Calculated properties

DFT-r2SCAN run on FrAg3S2 (space group P-3m1) finished: volume = 32.3 Å³ per atom
PET-MAD-S 1.6 (machine-learned potential) run on cubic Mg6SnSiNF (space group F-43m), -1.6% uniaxial deformation along [111] finished: volume = 16.1 Å³ per atom
MACE-MPA-0 (machine-learned potential) run on cubic Cs2RbAuF6 (space group Fm-3m) finished: volume = 22.5 Å³ per atom
DFT-PBEsol run on orthorhombic ordered Zn0.25Hg0.75Te (space group Amm2) finished: volume = 32.7 Å³ per atom